Simulation summary

[PBEsol on rescaled r²SCAN geometries] nickel monosilicide (NiSi) in Pnma, orthorhombic, N diffusing interstitially (remark: not checked against measurements; one hop wasn't confirmed by a DFT saddle, so a barrier may be higher; reaching this path from the most stable site may cost more): [100] migration barrier ΔE_mig without zero-point vibrational energy (ZPVE) = 0.83 eV, migration energy Em along [100] including r2SCAN ZPE = 0.80 eV